Q: What does DFT-PBEsol give for Bi3ScO6 [P21/c, #14]?
A: The bulk modulus is 129 GPa.

Task: estimate the DFT (LDA) result for a two-dimensional structure of CrAgP2S6 [P2/c, #13] (1-layer) (remark: not the ground state).
Answer: electron affinity 5.12 eV

Q: What does DFT-r2SCAN give for the V_Hf^0 defect (next to 4 C and 2 N) in Ta2Hf2C3N [Pmmm, #47] (32-atom supercell)?
A: The density of states within about 0.4 eV of the Fermi level is 0.184 states/eV per atom.

Task: estimate the DFT-HSE06 result for Ti4Fe2As3 [Amm2].
Answer: calculated band gap 0.00 eV

Q: What does DFT-PBEsol give for the (11-20) surface of EuAl2Ge2 [P-3m1] (4.2 Å film)?
A: The surface energy is 0.97 J/m2.

Task: estimate the DFT-PBEsol result for L21 GaCo2V.
Answer: density of states within about 0.4 eV of the Fermi level 0.719 states/eV per atom, spin polarisation near the Fermi level 42.34 % and largest spin moment on one atom 0.916 μB

Q: What does DFT (LDA) give for a (100) slab of tetragonal BaO2 (film thickness 15.1 Å)?
A: The calculated smallest direct gap is 1.690 eV.

Task: estimate the DFT (LDA) result for a two-dimensional structure of VZrS2Se2 [P2/m, #10] (number of layers: 2).
Answer: work function 5.80 eV

Q: What does DFT-PBEsol give for Al3Ni2Rh [P4/mmm, #123]?
A: The lowest optical phonon at the zone centre (negative if imaginary) is 129.5 cm⁻¹.

Task: estimate the DFT-r2SCAN result for Ge substituting for As in BaCaAs2 [P-6m2] (1 in 16) (remark: doubtful: the moment doesn't fit the electron count, so bands are partly filled on this k-mesh).
Answer: net spin moment of the cell 1.108 μB and largest spin moment on one atom 0.231 μB

Task: estimate the DFT-HSE06 result for a (001) slab of RuTa11 [Immm, #71] (film thickness 20.6 Å).
Answer: work function 4.96 eV

Q: What does DFT-PBEsol give for a thin film exposing the (110) face of TlFrCl3 (~8 Å thick)?
A: The electron affinity is 4.48 eV.

Q: What does HISS give for Ga6Au6Ni2Co [R3, #146] (remark: doubtful: it includes the strain energy of another functional's geometry)?
A: The energy of mixing from CoAu2Ga2 and NiAu2Ga2 in the P3m1 structure is 120.8 meV/atom.

Task: estimate the PBEsol+D3(BJ) result for the V_Al^0 defect (next to 4 Sb) in Al5PSb4 [I-4, #82] (40 atoms per supercell, pure elements as reference) (remark: doubtful: it includes the strain energy of another functional's geometry).
Answer: formation energy 2.74 eV

Task: estimate the DFT-r2SCAN result for the (010) surface of Pb3TeO4I2 [Amm2] (5.7 Å film).
Answer: electron affinity 4.13 eV

Q: What does r2SCAN+rVV10 give for CrTi2 [I4/mmm, #139]?
A: The volume is 15.0 Å³/atom.

Q: What does DFT-r2SCAN give for the V_S^0 defect in InTi4N2S [P-6m2, #187] (32 atoms per supercell, pure elements as reference)?
A: The formation energy is 3.53 eV.

Task: estimate the DFT-HSE06 result for K3Ag3Os3I2Cl16 [P1] (far pair).
Answer: calculated gap between filled and empty levels 1.238 eV, net spin moment of the cell 6 μB and largest spin moment on one atom 1.371 μB

Q: What does DFT-HSE06 give for In2AlPAs2 [I-4m2]?
A: The calculated widest gap near the Fermi level is 1.459 eV and the calculated gap between filled and empty levels is 1.459 eV.

Q: What does DFT-PBEsol give for a (10-10) slab of PdCrAs [P-62m, #189] (film thickness 5.6 Å)?
A: The magnetic moment is 1.06 μB/atom.

Task: estimate the DFT-PBEsol result for the (100) surface of SrCoSi [P4/nmm] (5.8 Å film).
Answer: surface energy 1.19 J/m2

Task: estimate the BLYP result for the Co_Pt defect (site 3 of 3) in PtS [P42/m, #84] (Co doping level: 6.25%).
Answer: calculated gap between filled and empty levels 0.104 eV

Task: estimate the DFT-r2SCAN result for Mg5Pd6Sn [P2/m].
Answer: lattice constant a 4.448 Å, lattice constant b 6.501 Å, lattice constant c 6.994 Å, density 7.568 g/cm³, mean distance to the nearest neighbour 2.741 Å and β of the conventional cell 107.6 °

Task: estimate the DFT-PBEsol result for a neutral O vacancy (next to 1 O) in Ag6TeO8 [R-3] (30-atom cell).
Answer: density of states within about 0.4 eV of the Fermi level 0.439 states/eV per atom

Task: estimate the DFT-r2SCAN result for a (10-11) slab of Ni6Fe [R-3, #148] (film thickness 4.1 Å).
Answer: work function 4.16 eV

Q: What does DFT-PBEsol give for Sc4Pb3O9 [R-3m, #166]?
A: The formation energy is -2.61 eV/atom.

Q: What does DFT-HSE06 give for thortveitite (Sc2Si2O7)?
A: The calculated widest gap near the Fermi level is 6.368 eV and the calculated gap between filled and empty levels is 6.368 eV.

Task: estimate the HSEsol+SOC result for BiSO [I4/mmm, #139].
Answer: calculated band gap 0.83 eV

Q: What does EAM (force field) give for Au3Co2Ti3 [P-62m, #189]?
A: The volume is 16.2 Å³/atom.

Q: What does DFT-HSE06 give for a thin film exposing the (001) face of RuNb2 (approx. thickness 10 Å, Ta instead of the outermost Nb)?
A: The work function is 4.31 eV.

Task: estimate the DFT-r2SCAN result for Zn8NbZr2Hf [Cm, #8].
Answer: density of states within about 0.4 eV of the Fermi level 0.861 states/eV per atom

Q: What does DFT (LDA) give for MgMnCu2S4 [I-42m]?
A: The density of states within about 0.4 eV of the Fermi level is 0.357 states/eV per atom, the spin polarisation near the Fermi level is 86.09 % and the largest spin moment on one atom is 3.020 μB.